Computed values

* orthorhombic LaYO3 (Pnma): r²SCAN Debye average elastic wave velocity (v_m) 3.67 km/s, maximum sound velocity over all directions 6.56 km/s, speed of the slowest acoustic mode in its slowest direction 3.02 km/s, characteristic acoustic impedance of the polycrystalline material 37.2 MRayl, Cahill's glass limit of the phonon thermal conductivity at 300 K 1.00 W/(m K)
* TiCo5Bi (P3): r²SCAN volume 14 Å3/atom
* CaMg15Si8 (R3m): r²SCAN mass density 1.99 g/cc, energy above the convex hull of competing phases 89 meV/atom, atomisation energy per atom 2.86 eV per atom
* Y2NiSnSe6 (P2_1/m): r2SCAN+rVV10 formation energy per atom -1.2 eV per atom
* Be4SiN4 (Pmm2): derived from r2SCAN and from diffusion Monte Carlo on cohesion (with LDA's fixed nodes) cohesive energy per unit volume from diffusion Monte Carlo 0.731 eV/Å³
* InVO3 (I212121): r2SCAN+U mass density 6.04 g/cc, energy above the convex hull of competing phases 33 meV/atom
* CuAuSeO4 (P1): r2SCAN+rVV10 energy above the convex hull of competing phases 49 meV/atom, atomisation energy per atom 3.74 eV per atom, DOS(E_F) 0.04 per eV per atom
* ScCoNi3As4 (Pm): r2SCAN+rVV10 (remark: the magnetic order is undecided) magnetization M 0.2 μB per atom